[HSE06 on r2SCAN+rVV10 geometries] polar orthorhombic (Pca21) ZrO2 with Ti on 12.5% of the cation sites, (111) film at -2% biaxial strain, one quasi-random Zr28Ti4O64 cell, uniform polarization reversal through the tetragonal structure (remark: the tetragonal structure is distorted): calculated energy gap (at the transition state) = 4.86 eV
[RPBE ΔSCF on r2SCAN+rVV10 geometries] Ir(111) with one fcc-bound O atom per four top-layer Ir atoms (2×2 periodicity), C atom (bonded to 2 H and O, and to Ir of the surface) of intact adsorbed HCHO, adsorbed at a surface density of 0.98 × 10¹⁴ per cm² (remark: at best metastable, as a reacted form is lower): E_B(C 1s) (E_F = 0, calibrated to one experimental line) = 284.35 eV